Q: What does PET-OMat-S (machine-learned potential) give for Ta3Ga2 in P4/mbm (-2% biaxial strain in the (110) plane)?
A: The strain energy is 14.97 meV/atom and the half-trace of the in-plane stress tensor (compression negative) is -7.389 GPa.

Task: estimate the MACE-MPA-0 (machine-learned potential) result for AlBN2 in P3m1 (at 4 GPa).
Answer: volume 8.1 Å^3/atom